DFT results

Crystal & Symmetry & Case & Theory & Remark & Result \\
\hline
Mg3RhAl3Si2 & P31m & neutral B interstitial, 54-atom cell & LAK & - & density of states N(E) averaged over approximately EF ± 0.4 eV 0.283 states/eV per atom \\
V₂TaMoS₈ & Imm2 & - & LDA & doubtful: the average over energy may be far from the value at the Fermi level itself, and can even change the other way & density of states N(E) averaged over approximately EF ± 0.4 eV 0.555 states/eV per atom \\
TiAu₈ & I4/mmm & Cu on the Au site (Cu_Au) (next to 11 Au and 1 Ti), 1 in 24 & r2SCAN & - & density of states N(E) averaged over approximately EF ± 0.4 eV 0.636 states/eV per atom \\
Y₅Co₂Pt & Fmmm & - & HSE06 & - & density of states N(E) averaged over approximately EF ± 0.4 eV 0.656 states/eV per atom \\
WCr₄Al & F-43m & Mn on the Cr site (Mn_Cr), 1 in 16 & r2SCAN & - & density of states N(E) averaged over approximately EF ± 0.4 eV 0.669 states/eV per atom \\
RhCo₃ & P6₃/mmc & Ir on the Co site (Ir_Co), 1 in 18 & r2SCAN & - & density of states N(E) averaged over approximately EF ± 0.4 eV 0.838 states/eV per atom; spin polarization ratio near the Fermi energy -50.13 %; total spin magnetic moment of the cell 36.88 μ_B; highest spin moment of any atom 1.966 μ_B \\
layered perovskite Sr2MoO4 & I4/mmm & - & v2-sregTM & - & density of states N(E) averaged over approximately EF ± 0.4 eV 0.369 states/eV per atom \\
LaRh₂PtB & P4/mmm & neutral vacant B site (Va_B), 30-atom cell & PBEsol & - & density of states N(E) averaged over approximately EF ± 0.4 eV 0.525 states/eV per atom \\
InCr4CoSe8 & I-4m2 & Br substituting for Se (next to 3 Cr and 1 In), 1 in 16 & HSE06 & - & density of states N(E) averaged over approximately EF ± 0.4 eV 0.107 states/eV per atom; spin polarization ratio near the Fermi energy 92.43 %; total spin magnetic moment of the cell 20.97 μ_B; highest spin moment of any atom 3.670 μ_B \\
Zn7Ga3 & P-1 & neutral Zn vacancy (site 2 of 4), 30-atom cell & r2SCAN & doubtful & density of states N(E) averaged over approximately EF ± 0.4 eV 0.239 states/eV per atom \\
V7Ni6 & R-3m & - & r2SCAN & - & density of states N(E) averaged over approximately EF ± 0.4 eV 1.169 states/eV per atom \\
Y₂PtN₂ & I4/mmm & neutral native Pt interstitial (Ptᵢ), 25-atom cell & HSE06 & - & density of states N(E) averaged over approximately EF ± 0.4 eV 0.044 states/eV per atom \\
Zr₂VMo₂Ir & Cmcm & - & vdW-DF-C09 & - & density of states N(E) averaged over approximately EF ± 0.4 eV 0.852 states/eV per atom \\
La2Zn6Ge3 & P-62m & Al substituting for Zn (7-fold site), 1 in 18 & LDA & - & density of states N(E) averaged over approximately EF ± 0.4 eV 0.220 states/eV per atom \\
ScHfIrRh & F-43m & - & PBEsol & - & density of states N(E) averaged over approximately EF ± 0.4 eV 0.625 states/eV per atom \\
RuCo5Al6 & Cmmm & Ni substituting for Co (site 3 of 3), 20% Ni & HSE06 & - & density of states N(E) averaged over approximately EF ± 0.4 eV 0.205 states/eV per atom \\
YPdAu₄ & R3m & - & r2SCAN+SOC & - & density of states N(E) averaged over approximately EF ± 0.4 eV 0.414 states/eV per atom \\
Mo₅Cr₄ & I4/mmm & W on the Mo site (W_Mo) (14-fold site), 6.67% W & r2SCAN+rVV10 & - & density of states N(E) averaged over approximately EF ± 0.4 eV 0.679 states/eV per atom \\
Ti₁₂Mo₂FeNi & Cmmm & - & BEEF-vdW & - & density of states N(E) averaged over approximately EF ± 0.4 eV 1.401 states/eV per atom \\
Bi₄As₃ & R-3m & neutral native As interstitial (Asᵢ), 28-atom cell & r2SCAN+D4+SOC & - & density of states N(E) averaged over approximately EF ± 0.4 eV 0.451 states/eV per atom \\
Nb₅C₄N & R-3m & neutral vacant C site (Va_C) (site 2 of 2), 40-atom cell & GAM & - & density of states N(E) averaged over approximately EF ± 0.4 eV 0.406 states/eV per atom \\
FeCoAl₁₂ & Amm2 & neutral vacant Al site (Va_Al) (next to 9 Al and 2 Co), 28-atom cell & LAK & - & density of states N(E) averaged over approximately EF ± 0.4 eV 0.298 states/eV per atom \\
ordered Si₀.₅Ge₈.₅C & Pm & far pair & GFN1-xTB (tight binding) & - & density of states N(E) averaged over approximately EF ± 0.4 eV 0.133 states/eV per atom \\
Ta₃B₄ & Immm & S on the B site (S_B) (3-fold site), 1 in 20 & PBEsol & - & density of states N(E) averaged over approximately EF ± 0.4 eV 0.303 states/eV per atom \\
Sc₆Pd₅In & C2/m & neutral vacant Pd site (Va_Pd) (site 3 of 3), 24-atom cell & rev-vdW-DF2 & - & density of states N(E) averaged over approximately EF ± 0.4 eV 0.782 states/eV per atom \\
SnSi₅ & Cmc2₁ & neutral Si antisite on the Sn site (Si_Sn), 36-atom cell & HSE06 & - & density of states N(E) averaged over approximately EF ± 0.4 eV 0.017 states/eV per atom \\
ZrSi₂ & P2₁/m & - & HSE06 & - & density of states N(E) averaged over approximately EF ± 0.4 eV 0.233 states/eV per atom \\
UMoC₂ & Pnma & - & r2SCAN+D3(BJ)-ATM & - & density of states N(E) averaged over approximately EF ± 0.4 eV 0.919 states/eV per atom \\
ZrPtZn & P-62m & - & SG4 & - & density of states N(E) averaged over approximately EF ± 0.4 eV 0.642 states/eV per atom \\
Si₆GeSn₅ & Cm & - & BEEF-vdW & - & density of states N(E) averaged over approximately EF ± 0.4 eV 0.115 states/eV per atom \\
In₃B₃P₅As & P3m1 & Al on the In site (Al_In) (site 2 of 3), 1 in 9 & r2SCAN+SOC & - & density of states N(E) averaged over approximately EF ± 0.4 eV 0.073 states/eV per atom \\
WRh3 & P63/mmc & In substituting for W, 1 in 6 & r2SCAN+SOC & doubtful: the average over energy may be far from the value at the Fermi level itself, and can even change the other way & density of states N(E) averaged over approximately EF ± 0.4 eV 0.699 states/eV per atom \\